Relaxed structures from a DFT study of a recoiling Ga atom in GaN (P63mc); wurtzite structure, bonded to 4 N, 192-atom cell at 0 K, 69° from pointing at a bonded neighbour, on a line that passes 0.2 Å from the N atom 3.2 Å ahead

They can include metastable forms, forms that only their symmetry keeps from distorting, and reference structures, such as a clean host or a free molecule. Many lattices were held, and may come from another functional. Learned potentials proposed many of the starting structures, and made any amorphous part.

A supercell after a recoil (96 Ga and 96 N atoms), relaxed in r2SCAN:
192
Lattice="4.7818 8.2823 -10.3832 -4.7818 -8.2823 -10.3832 -4.7818 13.8038 0" pbc="T T T"
N 0.01 1.864 -19.043
N -1.588 4.599 -19.03
N -3.183 7.366 -19
N -4.754 10.142 -19.015
Ga -1.577 0.945 -18.386
Ga 0.005 3.692 -18.375
Ga -1.586 6.44 -18.374
Ga -3.166 9.209 -18.374
Ga -4.757 11.982 -18.376
N -1.563 0.997 -16.427
N -3.186 3.693 -16.402
N 0.007 3.698 -16.416
N -1.596 6.434 -16.413
N -4.79 6.463 -16.383
N -6.219 9.239 -16.432
N -3.119 9.199 -16.421
N 0.002 9.184 -16.409
N -4.748 11.999 -16.416
N -1.607 11.965 -16.417
N -3.175 14.751 -16.421
Ga -1.515 -0.803 -15.778
Ga -3.186 1.852 -15.765
Ga 0.027 1.878 -15.76
Ga -4.773 4.619 -15.756
Ga -1.586 4.602 -15.756
Ga 1.596 4.595 -15.759
Ga -3.177 7.367 -15.766
Ga -0.005 7.35 -15.766
Ga -1.557 10.132 -15.762
Ga -4.645 10.158 -15.776
Ga -3.163 12.919 -15.77
N -4.735 -0.976 -13.794
N -1.555 -0.873 -13.819
N -3.184 1.849 -13.805
N 0.01 1.855 -13.8
N -4.785 4.626 -13.801
N -1.593 4.598 -13.798
N 1.592 4.585 -13.799
N -0.008 7.346 -13.802
N -6.407 7.438 -13.799
N -3.187 7.367 -13.808
N -1.587 10.131 -13.802
N 1.568 10.107 -13.796
N -4.728 10.151 -13.819
N -3.175 12.914 -13.811
N -0.044 12.893 -13.798
N -1.587 15.656 -13.803
Ga -3.1 -1.923 -13.203
Ga -4.762 0.894 -13.173
Ga -6.367 3.676 -13.177
Ga -3.195 3.692 -13.156
Ga -1.601 6.436 -13.153
Ga -4.805 6.482 -13.178
Ga -3.172 9.202 -13.159
Ga -0.012 9.185 -13.158
Ga -6.411 9.33 -13.203
Ga -4.755 11.992 -13.18
Ga 0.005 14.732 -13.162
Ga -1.584 17.491 -13.156
Ga -1.587 0.948 -13.147
Ga 0 3.684 -13.144
Ga 1.578 6.414 -13.149
Ga -1.611 11.972 -13.148
Ga -3.181 14.745 -13.149
N -4.772 -4.587 -11.344
N -6.375 -1.834 -11.215
N -3.175 -1.842 -11.239
N -4.774 0.919 -11.22
N -1.585 0.932 -11.193
N -6.368 3.684 -11.222
N -3.181 3.686 -11.199
N 0.003 3.683 -11.184
N -7.963 6.45 -11.224
N -1.595 6.435 -11.194
N 1.59 6.431 -11.188
N -4.781 6.456 -11.222
N -6.374 9.226 -11.239
N -3.185 9.206 -11.204
N -0.011 9.197 -11.2
N 3.167 9.201 -11.196
N -4.772 11.976 -11.221
N -1.597 11.969 -11.192
N 1.573 11.954 -11.185
N -3.186 14.735 -11.188
N 0.003 14.727 -11.203
N -1.591 17.49 -11.193
N 0.005 20.255 -11.223
Ga -4.783 -6.422 -10.629
Ga -3.198 -3.682 -10.61
Ga -4.773 -0.922 -10.594
Ga -1.589 -0.919 -10.584
Ga -6.368 1.844 -10.587
Ga -3.191 1.842 -10.565
Ga -7.961 4.611 -10.59
Ga -4.778 4.615 -10.585
Ga -6.375 7.382 -10.598
Ga -3.188 7.365 -10.568
Ga -0.003 7.363 -10.559
Ga 3.191 7.362 -10.575
Ga -4.779 10.137 -10.583
Ga -1.597 10.128 -10.556
Ga 1.577 10.117 -10.552
Ga -3.188 12.892 -10.554
Ga -1.584 15.648 -10.551
Ga 1.598 15.65 -10.575
Ga 0.011 18.418 -10.583
Ga 0.005 1.851 -10.531
Ga -1.588 4.598 -10.538
Ga 1.594 4.593 -10.539
Ga -0.004 12.892 -10.543
N -3.187 -3.682 -8.648
N -4.773 -0.924 -8.633
N -1.589 -0.928 -8.629
N -6.36 1.846 -8.632
N -3.187 1.839 -8.613
N -0.003 1.858 -8.567
N -7.953 4.619 -8.634
N -4.777 4.613 -8.629
N -1.582 4.591 -8.572
N 1.599 4.605 -8.563
N -6.363 7.377 -8.637
N -3.175 7.361 -8.61
N 0.009 7.359 -8.601
N 3.213 7.379 -8.628
N -4.772 10.127 -8.626
N -1.585 10.129 -8.601
N 1.589 10.126 -8.601
N -3.185 12.895 -8.598
N 0 12.899 -8.593
N -1.59 15.656 -8.595
Ga -3.185 -1.847 -7.99
Ga -4.777 0.912 -7.982
Ga -1.603 0.905 -7.972
Ga -6.367 3.687 -7.993
Ga -3.203 3.678 -7.969
Ga -4.777 6.45 -7.981
Ga -1.583 6.441 -7.958
Ga -7.963 6.463 -8.003
Ga 1.625 6.467 -7.986
Ga -6.371 9.213 -7.993
Ga -3.18 9.204 -7.979
Ga 0.003 9.196 -7.955
Ga -4.778 11.963 -7.977
Ga -1.591 11.972 -7.958
Ga 1.599 11.973 -7.978
Ga 0.008 14.74 -7.954
Ga -1.558 17.506 -7.985
Ga 0.013 3.693 -7.885
Ga -3.187 14.735 -7.949
N -3.203 -1.865 -6.032
N -1.651 0.851 -6.025
N -3.275 3.658 -6.023
N -4.776 6.447 -6.02
N -1.585 6.437 -6.005
N 1.693 6.562 -6.048
N -6.369 9.214 -6.032
N -3.183 9.21 -6.024
N 0.008 9.183 -6
N -4.777 11.969 -6.018
N -1.583 11.966 -6.007
N -3.184 14.741 -5.999
N -0.233 3.554 -5.883
Ga -1.619 -0.965 -5.375
Ga -3.204 1.824 -5.371
Ga -4.822 4.605 -5.369
Ga 0.032 7.321 -5.359
Ga -6.364 7.379 -5.382
Ga -3.182 7.376 -5.38
Ga -4.777 10.129 -5.384
Ga -1.585 10.119 -5.38
Ga -3.178 12.886 -5.375
Ga -1.599 15.7 -5.365
Ga -0.059 1.71 -5.342
Ga -1.749 4.62 -5.34
Ga 2.082 4.883 -5.225
N 0.599 4.033 -4.732
N -1.62 -0.971 -3.418
N -0.076 1.709 -3.399
N -1.748 4.605 -3.395
N -3.181 7.368 -3.425
N -4.774 10.121 -3.426
N -1.574 10.108 -3.424
N -3.176 12.88 -3.424
Ga -0.118 3.617 -2.975
Ga -1.654 0.856 -2.759
Ga -1.59 6.433 -2.784
Ga -3.177 9.203 -2.789
Ga -4.777 11.961 -2.793
Ga -3.2 14.733 -2.792
Ga -3.271 3.662 -2.748
N -3.182 9.206 -0.835
Ga -1.589 4.598 -0.235
